{"formula": "PrOS", "sg": "#64", "xc": "DFT-PBE", "remark": "4f moments left out", "magnetic moment [μB/atom]": 0.00}
{"formula": "RbGeH3", "sg": "#11", "xc": "G0W0 with the Bethe-Salpeter equation (from r2SCAN)", "lowest direct exciton energy (G0W0+BSE) [eV]": 3.95, "calculated exciton binding energy included in the optical gap [eV]": 0.61}
{"formula": "TlLuHgSe3", "sg": "#2", "xc": "rev-vdW-DF2", "magnetic moment [μB/atom]": 0.00}
{"formula": "Cs3Pb3Bi", "sg": "#11", "xc": "DFT-r2SCAN", "formation energy per atom [eV per atom]": -0.42}
{"formula": "CuNiF5", "sg": "#15", "xc": "r2SCAN+U", "density [g/cc]": 4.52, "decomposition energy ΔE_d (compound minus competing phases) [meV per atom]": 62}
{"formula": "CsRhTiO4", "sg": "Pmmn", "xc": "r2SCAN+rVV10", "bulk modulus K [GPa]": 82}
{"formula": "Co5(PO4)3", "sg": "#5", "xc": "DFT-r2SCAN", "formation energy per atom [eV per atom]": -1.70}
{"formula": "ordered LiIn0.5Al0.5S2", "sg": "#7", "xc": "DFT-r2SCAN", "magnetic moment [μB/atom]": 0.00}
{"formula": "elpasolite Cs2NaScF6", "sg": "Fm-3m", "case": "no spin", "xc": "DFT-r2SCAN", "formation energy per atom [eV per atom]": -3.59}
{"formula": "ScNi3Be", "sg": "#221", "xc": "DFT-r2SCAN", "formation energy per atom [eV per atom]": -0.18}
{"formula": "Fe4F11", "sg": "#1", "xc": "r2SCAN+U", "mean atomic volume [Å³/atom]": 14.6}
{"formula": "Hf5FeTe2", "sg": "I4/mcm", "xc": "r2SCAN+rVV10", "density [g/cc]": 12.36, "decomposition energy ΔE_d (compound minus competing phases) [meV per atom]": 67, "cohesive energy E_c [eV per atom]": 5.85, "DOS(E_F) [per eV per atom]": 0.50}
{"formula": "KAsSe2", "sg": "#9", "xc": "rev-vdW-DF2", "density [g/cc]": 3.33, "decomposition energy ΔE_d (compound minus competing phases) [meV per atom]": 38}
{"formula": "LaNbN2I2", "sg": "#107", "xc": "r2SCAN+rVV10", "magnetic moment [μB/atom]": 0.00}
{"formula": "LaHf2Zn9", "sg": "#166", "xc": "DFT-r2SCAN", "mean atomic volume [Å³/atom]": 16.8}
{"formula": "SbCl3", "sg": "#62", "xc": "r2SCAN+rVV10", "calculated E_g [eV]": 3.89}